First-principles data

B2GP-PLYP-D3(BJ)//ωB97X-D3(BJ) run on GeCl(CO) + Cl channel of gas-phase GeCl2(CO) dissociation (remark: not checked against measurements) finished: energy required to break the bond at T = 0 K = 3.77 eV